Simulation summary

Formula & Space group & Method & Remark & Highest-frequency Γ mode without LO–TO splitting [cm^-1] \\
\hline
Rb2OsO2F4 & C2/m & SevenNet-l3i5 (machine-learned potential) & without LO-TO splitting & 917 \\